SnPtO$_{4}$ [C2/m], isolated sheet, 3 layers; r2SCAN+rVV10; hole effective mass (harmonic mean over directions): 2.471 mₑ
B$_{6}$PAs$_{3}$Sb$_{2}$ [P3m1], Bi$_{\mathrm{As}}$ center (site 1 of 3), 1 in 12; HSE06; theoretical largest eigenvalue gap in the neighborhood of the Fermi level: 1.079 eV; theoretical energy of the lowest unoccupied state relative to the highest occupied state: 1.079 eV
ZrSnS$_{4}$ [C2/c], isolated sheet, 1 layer; HSE06+D3; theoretical direct band gap: 2.103 eV; hole effective mass (harmonic mean over directions): 0.523 mₑ
SrPdSi$_{3}$ [I4mm], (100)-oriented surface, 4.3 Å film; r2SCAN; work function φ: 3.84 eV
InGa$_{5}$P$_{3}$As$_{3}$ [Pmm2], V$_{\mathrm{P}}^{0}$ center (next to 3 Ga and 1 In), 24-atom cell; r2SCAN; mean outward relaxation of the nearest neighbours around the defect: -0.165 angstrom; maximum host-atom displacement: 0.748 angstrom
ScCu$_{4}$In$_{3}$O$_{8}$ [P2/m], P$_{\mathrm{O}}$ center (site 2 of 4), 1 in 16; r2SCAN; lattice parameter along the a axis: 5.708 angstrom; unit cell dimension b: 3.311 angstrom; cell length c: 11.50 angstrom; average nearest-neighbor distance at the doped site: 2.145 angstrom; relative change in volume per atom: 0.652 %
Ti$_{2}$Pt$_{2}$Pd [P4/mbm], (100)-oriented surface, 7.3 Å film; rMS-RPBEl; average DOS within approximately ±0.2 eV of the Fermi level: 1.030 states/eV per atom
rock-salt titanium monocarbide; r2SCAN; VRH Poisson's ratio: 0.204; longitudinal sound velocity v$_{l}$ (polycrystalline): 10.31 km s⁻¹; transverse elastic wave velocity in the polycrystal: 6.283 km s⁻¹; Debye temperature derived from elastic moduli: 953.6 K; vs lab value: Poisson's ratio 0.191, longitudinal speed of sound 10.03 km/s (298 K), transverse speed of sound 6.1 km/s (ceramic, 96% dense, pulse-echo ultrasonic), Debye temperature 860 K (calorimetric)
Hf5CN4 [C2/m], (100) surface, 18.5 Å film; HSE06; work function φ: 3.89 eV
InGa$_{2}$Sn [P4/nmm], (100)-oriented surface, 7.4 Å film; LDA (remark: doubtful: it includes the strain energy of another functional's geometry); γ$_{surf}$: 0.45 J/m^2
Mg$_{3}$Zn$_{3}$S$_{4}$Se$_{2}$ [Cm]; HSE06 (remark: doubtful: it includes the strain energy of another functional's geometry); formation energy from the elements: -1.22 eV per atom
CaRhP [P2$_{1}$3]; HISS; average DOS within approximately ±0.4 eV of the Fermi level: 0.198 states/eV per atom